Calculations on the (101̄) facet of CaBiCuS₃ in P2₁/m (outermost layer Ca, subsurface S, from the bulk band edges) with r2SCAN meta-GGA yield an electron affinity (EA) of 1.99 eV.

Calculations on the (001) facet of LiCaSb in Pnma (outermost layer Ca, subsurface Sb, from the bulk band edges) with r2SCAN meta-GGA yield an electron affinity (EA) of 1.56 eV.

With HSE06 hybrid DFT, we obtain for the (101̄1) facet of ordered Ba₃.₅Ca₀.₅IrO₆ in R32 (outermost layer O, subsurface 2 Ba, from the bulk band edges) (remark: The ionisation energy lies outside the usual range, so it may be wrong) an electron affinity (EA) of 1.02 eV.

With HSE06 hybrid DFT, we obtain for the (001) surface of BaCuO2 in Cmcm (ending in BaCuO2 over BaCuO2, pattern: 2 of 2 that end so, from the bulk band edges) an electron affinity (EA) of 1.07 eV.